First-principles data

Crystal, Case, Method, Remark, Result
amorphous oxide with a metal composition of In:Ga:Zn = 2:3:1, "Ga atom (bonded to 5 O; 3.31 Å from the defect) at interstitial H (charge -1; as H on metal; nearest metals Zn at 1.7 Å, Ga at 2.0 Å, In at 2.2 Å, In at 2.3 Å and Zn at 2.9 Å)", HSE06 on r2SCAN geometries, such values missed their lab check; a learned potential made the glass; usually not the lowest form at this charge, ⁷¹Ga quadrupole coupling constant (C_Q) -12.4 MHz
"bare CoSi2(111), ending in a Si-Co-Si trilayer", "surface Co atom (bonded to 7 Si, and to Br and Ti of the adsorbate; 0.3 Å below the adsorbate-free surface's top heavy atom) beside reacted TiBr4 (split into Br3Ti (on Co and Si) and Br (on Co and Si)), coverage 0.91 per nm²", r2SCAN+rVV10, other products may be lower, length of the shortest cobalt–silicon bond 2.28 Å; d_max(Co–Si) 2.54 Å; Co–Br(ads) bond length 2.54 Å; Co–Ti(ads) bond length 2.77 Å
O vacancy with added Se near the amorphous SiO2/amorphous InGaZnO4 interface, at a depth of 1.3 Å in amorphous InGaZnO4 from interface 1, HSE06 hybrid DFT, one site in one model; a metastable level; the glass itself may hold the carrier; includes a wider rearrangement of the stack; an unsure charge correction; this method missed its lab check, (+4/+3) charge transition level above the VBM of amorphous InGaZnO4 2.60 eV
O vacancy in the vicinity of the a-Al2O3/a-HfO2 interface, "1.9 Å deep in a-Al2O3 from interface 1, bonded to 3 Al, for EF at the valence band edge of a-HfO2 and O2 molecules as the reservoir", HISS, one site in one model; not converged with the cell's size; a lower structure may be missing; not checked against measurements, defect formation energy E_f for q = +2 -2.63 eV